AgCuAu2Sn2 [No. 71] (+1% biaxial strain parallel to (010)) was studied in DFT-PBE, where its longest distance from Sn to its first shell of neighbours equals 3.117 Å and its strain normal to the (010) plane equals -1.354 %.

CdZnSnO4 [No. 51] was studied in DFT-PBE, where its longest distance from Sn to its first shell of neighbours equals 2.174 Å.

Within DFT-r2SCAN, ZrAg5Sn2 [Pmm2] is found to have a longest distance from Sn to its first shell of neighbours of 3.400 Å.

Within DFT-r2SCAN, SnWO5 [No. 31] is found to have a longest distance from Sn to its first shell of neighbours of 2.082 Å.

Within DFT (LDA), Sn2GeSi [Pmm2] (-0.5% biaxial strain in the (001) plane) is found to have a longest distance from Sn to its first shell of neighbours of 2.733 Å and a strain normal to the (001) plane of 0.459 %.

SnGe7 [Pmm2] was studied in DFT-PBE, where its longest distance from Sn to its first shell of neighbours equals 2.795 Å.

Within DFT (LDA), Hf3SnO8 [No. 38] (+2.4% biaxial strain parallel to (001)) is found to have a longest distance from Sn to its first shell of neighbours of 2.088 Å and a strain normal to the (001) plane of -1.050 %.

KScSn2O6 [No. 25] (+0.75% biaxial strain parallel to (010)) was studied in DFT-PBE, where its longest distance from Sn to its first shell of neighbours equals 2.129 Å and its strain normal to the (010) plane equals -0.415 %.

Sn2WMoS8 [Pmm2] (-3% biaxial strain in the (100) plane) was studied in rVV10, where its longest distance from Sn to its first shell of neighbours equals 2.759 Å and its strain normal to the (100) plane equals 1.303 %.

CuSn4 [No. 68] ([010] axis strained uniaxially by -3%) was studied in DFT-PBEsol, where its longest distance from Sn to its first shell of neighbours equals 3.339 Å.

SiSn [Fmmm] was studied in DFT-PBEsol, where its longest distance from Sn to its first shell of neighbours equals 2.761 Å.

Within DFT-PBE, Cu4In3Sn [Pmm2] (-1% uniaxial strain along [100]) is found to have a longest distance from Sn to its first shell of neighbours of 2.821 Å and a mean transverse strain of 0.318 %.

SnSiGe2 [No. 6] ([001] axis strained uniaxially by +1%) was studied in DFT-PBEsol, where its longest distance from Sn to its first shell of neighbours equals 2.659 Å and its mean transverse strain equals -0.188 %.

Within PBE+D3(BJ), WRe2SnTe8 [No. 6] (at 6 gigapascals) is found to have a longest distance from Sn to its first shell of neighbours of 3.324 Å and a change in volume of -9.691 %.

Within r2SCAN+D3(BJ), SnGeO3 [No. 12] (+0.75% biaxial strain parallel to (001)) is found to have a longest distance from Sn to its first shell of neighbours of 2.139 Å.

SnSi2CGe2 [No. 44] (+1.2% biaxial strain parallel to (100)) was studied in DFT-PBE, where its longest distance from Sn to its first shell of neighbours equals 2.309 Å and its strain normal to the (100) plane equals -0.499 %.

Zn2Sn3O8 [No. 12] (at 1.5 gigapascals) was studied in DFT-PBEsol, where its longest distance from Sn to its first shell of neighbours equals 2.124 Å and its change in volume equals -1.195 %.

Within DFT-PBEsol, VSnS4 [Cmmm] (at 1.5 GPa) is found to have a longest distance from Sn to its first shell of neighbours of 2.562 Å and a change in volume of -1.644 %.

SnGeSi6 [No. 38] ([010] axis strained uniaxially by -0.8%) was studied in DFT-r2SCAN, where its longest distance from Sn to its first shell of neighbours equals 2.530 Å and its mean transverse strain equals 0.164 %.

Within DFT-PBEsol, VSn2 [Fddd] (-0.8% uniaxial strain along [010]) is found to have a longest distance from Sn to its first shell of neighbours of 3.501 Å and a mean transverse strain of 0.221 %.

Within DFT-PBEsol, Ag3Zn3CdSn [No. 25] (+0.8% biaxial strain parallel to (100)) is found to have a longest distance from Sn to its first shell of neighbours of 3.349 Å and a strain normal to the (100) plane of -1.306 %.

Within DFT-PBE, Pt3Cd3SnSb [No. 6] (+2% biaxial strain parallel to (100)) is found to have a longest distance from Sn to its first shell of neighbours of 2.819 Å and a strain normal to the (100) plane of -2.333 %.

Sn4SSe2Te [No. 25] (+2% biaxial strain parallel to (001)) was studied in DFT-PBEsol, where its longest distance from Sn to its first shell of neighbours equals 3.202 Å and its strain normal to the (001) plane equals -1.444 %.

Si6C4SnGe [P1] (-0.5% biaxial strain in the (001) plane) was studied in DFT-r2SCAN, where its longest distance from Sn to its first shell of neighbours equals 2.538 Å and its strain normal to the (001) plane equals 0.366 %.

Within DFT-PBEsol, Ag3Cu3Sn2 [No. 6] (+1.5% biaxial strain parallel to (001)) is found to have a longest distance from Sn to its first shell of neighbours of 3.032 Å and a strain normal to the (001) plane of -1.298 %.

Within DFT (LDA), Ge9Sn2Si [Cm] (-0.75% uniaxial strain along [001]) is found to have a longest distance from Sn to its first shell of neighbours of 2.588 Å and a mean transverse strain of 0.181 %.

Within DFT-PBE, SrPbSn2O6 [Amm2] (+3% uniaxial strain along [010]) is found to have a longest distance from Sn to its first shell of neighbours of 2.179 Å and a mean transverse strain of -0.694 %.

Within DFT-PBEsol, SnGe2Si3N8 [No. 5] (+2% biaxial strain parallel to (001)) is found to have a longest distance from Sn to its first shell of neighbours of 2.001 Å and a strain normal to the (001) plane of -1.285 %.

Within DFT-PBE, Ag2CuSn [No. 11] (-1.2% biaxial strain parallel to (001)) is found to have a longest distance from Sn to its first shell of neighbours of 3.385 Å and a strain normal to the (001) plane of 2.051 %.

Sn4Se5S3 [No. 8] ([100] axis strained uniaxially by -1%) was studied in DFT-PBE, where its longest distance from Sn to its first shell of neighbours equals 2.751 Å and its mean transverse strain equals 0.223 %.

Pb5SnSe6 [No. 10] (+1.6% biaxial strain parallel to (010)) was studied in DFT-r2SCAN, where its longest distance from Sn to its first shell of neighbours equals 3.088 Å.

SnSi3CGe3 [No. 8] ([010] axis strained uniaxially by -0.75%) was studied in DFT-PBE, where its longest distance from Sn to its first shell of neighbours equals 2.263 Å and its mean transverse strain equals 0.234 %.